Calculations on P substituting for C (site 3 of 3) in Sn3Si4C3 [P1] (1 in 9) with DFT (LDA) (remark: doubtful: it includes the strain energy of another functional's geometry) yield a substitutional energy of -0.9 eV.
Calculations on an As substitutional on N in SrNbNO$_{2}$ [P4mm, no. 99] (substitution level 1/8) with DFT-PBEsol yield a substitutional energy of 2.4 eV.
With r2SCAN+SOC, we obtain for a Cu substitutional on Au in Pd$_{5}$AuIn$_{4}$ [P4/mmm, no. 123] (substitution level 1/4) (remark: doubtful: it includes the strain energy of another functional's geometry) a substitutional energy of 0.2 eV.
With MACE-MPA-0 (machine-learned potential), we obtain for In substituting for Zn in Ta2MoZn [P4/mmm] (1 in 8) a substitutional energy of 0.6 eV.
With DFT-HSE06, we obtain for a Zr substitutional on Hf in HfRhNiZn [I$\bar{4}$m2, no. 119] (substitution level 1/8) a substitutional energy of 0.1 eV.
With N12, we obtain for a La substitutional on Sc (site 2 of 5) in Mg$_{3}$Sc$_{12}$Zr [P4/mmm, no. 123] (substitution level 1/24) (remark: doubtful: it includes the strain energy of another functional's geometry) a substitutional energy of 0.4 eV.
Calculations on a Sr substitutional on K (site 1 of 2) in K$_{2}$PbZrSe$_{4}$ [P2/m, no. 10] (substitution level 1/8) with DFT-PBEsol yield a substitutional energy of -0.7 eV.
With DFT-r2SCAN, we obtain for a Hf substitutional on Nb (next to 2 C and 4 N) in TiNb$_{3}$C$_{2}$N$_{2}$ [I4/mmm, no. 139] (substitution level 1/12) (remark: doubtful) a substitutional energy of -1.4 eV.
Calculations on Ga substituting for Al in Pt3Al [P4/mbm] (1 in 8) with MACE-MPA-0 (machine-learned potential) yield a substitutional energy of 1.0 eV.
With r2SCAN+D3(BJ), we obtain for Sc substituting for In (site 2 of 2) in In3Ga2N5 [I-4m2] (1 in 15) a substitutional energy of -3.5 eV.
With DFT-HSE06, we obtain for a Zn substitutional on B in GaAlBN$_{3}$ [P2$_{1}$, no. 4] (substitution level 1/6) (remark: doubtful: it includes the strain energy of another functional's geometry) a substitutional energy of 5.0 eV.
Calculations on a Bi substitutional on Se (site 1 of 4) in TiSn$_{2}$S$_{2}$Se$_{4}$ [Cm, no. 8] (substitution level 1/12) with vdW-DF-cx (remark: doubtful: it includes the strain energy of another functional's geometry) yield a substitutional energy of 0.6 eV.
With DFT (LDA), we obtain for Sn substituting for Si (site 5 of 8) in Ge3Si8C [P3m1] (1 in 32) (remark: doubtful: it includes the strain energy of another functional's geometry) a substitutional energy of 0.8 eV.
With DFT-HSE06, we obtain for P substituting for C in Sc5C [R-3m] (1 in 4) a substitutional energy of -0.7 eV.
Calculations on a Pb substitutional on Bi in PdSn$_{6}$Bi$_{2}$ [P31m, no. 157] (substitution level 1/6) with DFT-HSE06 (remark: doubtful: it includes the strain energy of another functional's geometry) yield a substitutional energy of -0.1 eV.
Calculations on S substituting for P in InGa3PAs3 [P3m1] (1 in 4) with DFT-PBEsol yield a substitutional energy of 0.1 eV.
With DFT-r2SCAN, we obtain for an I substitutional on Br in a sheet of NbS$_{2}$Br$_{2}$ (substitution level 1/12) a substitutional energy of 0.6 eV.
Calculations on a S substitutional on F in Rb$_{2}$ZrF$_{6}$ [P$\bar{3}$m1, no. 164] (substitution level 1/18) with SevenNet-0 (machine-learned potential) yield a substitutional energy of 5.0 eV.
With DFT-HSE06, we obtain for an In substitutional on Zn (site 3 of 3) in Ba$_{4}$PdZn$_{3}$ [Pmm2, no. 25] (substitution level 1/12) a substitutional energy of -0.6 eV.
Calculations on a Zn substitutional on Pd in SrRhPdP$_{2}$ [I$\bar{4}$m2, no. 119] (substitution level 1/5) with DFT-HSE06 (remark: doubtful: it includes the strain energy of another functional's geometry) yield a substitutional energy of 0.9 eV.
With DFT-r2SCAN, we obtain for a Na substitutional on Sn in delta-AuSn (substitution level 1/16) (remark: doubtful) a substitutional energy of -0.4 eV.
Calculations on a Bi substitutional on Te (4-fold site) in InGaSTe [Pm, no. 6] (substitution level 1/8) with SCAN+rVV10 (remark: doubtful: it includes the strain energy of another functional's geometry) yield a substitutional energy of 1.4 eV.
Calculations on a Ge substitutional on Ga (site 3 of 4) in Ga$_{4}$Al$_{3}$N$_{5}$P$_{2}$ [Cm, no. 8] (substitution level 1/8) with r2SCAN+D3(BJ) yield a substitutional energy of 2.3 eV.
Calculations on As substituting for Sn in Pt2Zn3Sn2 [P63/mmc] (1 in 12) with PET-OMat-S (machine-learned potential) yield a substitutional energy of 0.5 eV.